{"formula": "AlCu₂Ca", "sg": "R3m, no. 160", "case": "(112̄0) facet, 6.3 Å thin film", "xc": "rev-vdW-DF2", "remark": "doubtful: it includes the strain energy of another functional's geometry", "surface energy [J/m2]": 1.13}
{"formula": "tetragonal silver gallium disulfide", "case": "palladium-on-silver substitution (Pd_Ag), with 12.5% palladium", "xc": "r2SCAN", "net spin moment of the cell [μB]": 1, "largest spin moment on one atom [μB]": 0.580}
{"formula": "Sn₂Pb₂SeTe₃", "sg": "C2/m, no. 12", "xc": "PET-MAD-S 1.6 (machine-learned potential)", "remark": "without LO-TO splitting", "highest zone-center phonon [cm-1]": 114}
{"formula": "Ru2Co4Cu", "sg": "P3m1", "xc": "PBEsol", "elastic constant C13 [GPa]": 134.8, "elastic constant C33 [GPa]": 426.6, "elastic constant C44 [GPa]": 94.57, "largest spin moment on one atom [μB]": 1.681, "Poisson's ratio (Hill average)": 0.292}
{"formula": "PdHf₂Si₂", "sg": "C2/m, no. 12", "case": "aluminum-on-silicon substitution (Al_Si) (next to 5 Hf, 3 Pd and 1 Si), 1 of 12 replaced", "xc": "BEEF-vdW", "density of states within about 0.4 eV of the Fermi level [states/eV per atom]": 0.431}
{"formula": "Ir₂Fe", "sg": "C2/m, no. 12", "case": "(1 0 0) facet, 18.6 Å thin film", "xc": "HSE06", "remark": "not the ground state", "density of states within about 0.2 eV of the Fermi level [states/eV per atom]": 0.574, "spin polarisation near the Fermi level [%]": -4.29, "largest spin moment on one atom [μB]": 3.525}
{"formula": "PtSnO₄", "sg": "C2/m, no. 12", "case": "atomically thin sheet, 3L", "xc": "HSE06+D3", "calculated band gap [eV]": 3.86}
{"formula": "Ru₅Nb₃B₂", "sg": "P4/mbm, no. 127", "case": "chlorine-on-boron substitution (Cl_B), 1 of 8 replaced", "xc": "HSE12s", "density of states within about 0.4 eV of the Fermi level [states/eV per atom]": 0.206}
{"formula": "SnPt₂Y₂", "sg": "P4/mbm, no. 127", "case": "(1 0 0) facet, 7.6 Å thin film", "xc": "r2SCAN", "mean distance to the nearest neighbour [Å]": 2.880, "distance between the film's outermost nuclei [Å]": 6.027, "shortest distance between two atoms [Å]": 2.844}
{"formula": "Co₂Cr", "sg": "Cmcm, no. 63", "case": "(0 1 0) facet, 19.1 Å thin film", "xc": "MACE-MPA-0 (machine-learned potential)", "surface energy [J/m2]": 2.69}
{"formula": "Sc₄La₂Ge₃O₂", "sg": "I4/mmm, no. 139", "xc": "HSE06", "calculated band gap [eV]": 0.00}
{"formula": "MoZrHfN₃", "sg": "P6₃mc, no. 186", "case": "neutral missing nitrogen atom (v_N) (next to 3 Hf and 3 Zr), cell size N_atoms = 48", "xc": "r2SCAN", "mean outward shift of the defect site's first shell of neighbours [Å]": 0.025, "largest shift of a host atom [Å]": 0.030}
{"formula": "kyanite (Al₂SiO₅)", "sg": "P1̄, no. 2", "xc": "MACE-MPA-0 (machine-learned potential)", "formation energy [eV/atom]": -3.09, "expt.": "formation enthalpy -2593.1 kJ/mol (kyanite, 298 K)"}
{"formula": "Nb₃S₄", "sg": "P6₃/m, no. 176", "case": "gadolinium-on-niobium substitution (Gd_Nb), 1 of 12 replaced", "xc": "r2SCAN", "density of states within about 0.4 eV of the Fermi level [states/eV per atom]": 0.347, "spin polarisation near the Fermi level [%]": 0.28, "net spin moment of the cell [μB]": 6.97, "largest spin moment on one atom [μB]": 6.972}
{"formula": "MgZnIn", "sg": "P-6m2", "case": "(11-20) surface, 9.3 Å film", "xc": "HSE06", "work function [eV]": 4.12}
{"formula": "MoCo2", "sg": "P63/mmc", "case": "(10-10) surface, 4.0 Å film", "xc": "HSE06", "remark": "doubtful: it includes the strain energy of another functional's geometry", "surface energy [J/m2]": 1.30}
{"formula": "PtCoFe", "sg": "Imm2, no. 44", "case": "(1 0 0) facet, 5.3 Å thin film", "xc": "r2SCAN", "work function [eV]": 4.51}
{"formula": "Rh₃MnZr₄", "sg": "P4/mmm, no. 123", "case": "hafnium-on-zirconium substitution (Hf_Zr) (8-fold site), 1 of 16 replaced", "xc": "MACE-MPA-0 (machine-learned potential)", "substitution energy [eV]": -0.27}
{"formula": "TlCsTeSe₂", "sg": "C2/m, no. 12", "case": "(0 1 0) facet, 10.7 Å thin film", "xc": "r2SCAN", "surface energy [J/m2]": 0.14}
{"formula": "Au2Zn3", "sg": "Fdd2", "case": "(100) surface, 4.6 Å film", "xc": "r2SCAN", "mean distance to the nearest neighbour [Å]": 2.610, "distance between the film's outermost nuclei [Å]": 2.508, "shortest distance between two atoms [Å]": 2.562}
{"formula": "AgRh5Co6Al4", "sg": "Cm", "xc": "r2SCAN", "remark": "doubtful: it relaxed to a cell whose proportions differ from the given one's by over 8%", "formation energy [eV/atom]": -0.37}
{"formula": "Ga₂TeS", "sg": "Cm, no. 8", "case": "silicon-on-gallium substitution (Si_Ga) (site 1 of 6), 1 of 18 replaced", "xc": "HSE06+D3(BJ)", "remark": "doubtful", "substitution energy [eV]": 1.83}
{"formula": "SnN2", "sg": "Pa-3", "case": "neutral N vacancy, 24-atom cell", "xc": "r2SCAN", "remark": "doubtful", "net spin moment of the cell [μB]": 0.314, "largest spin moment on one atom [μB]": 0.060}
{"formula": "Ag₆AsPS₆", "sg": "R3, no. 146", "xc": "MACE-MPA-0 (machine-learned potential)", "remark": "doubtful: it relaxed to a cell whose proportions differ from the given one's by over 8%", "bulk modulus [GPa]": 28}